DFT results

Crystal; System; Theory; Remark; Stable charge with the Fermi level at the VBM of β-Ga2O3 [e]; Stable charge with the Fermi level at the CBM of β-Ga2O3 [e]
N on O's site near the interface of amorphous SiO2 on β-Ga2O3(-201); site 3.1 Å deep in the β-Ga2O3 layer from interface 1; HISS; "one site in one model; shallow levels aren't counted"; 1; -1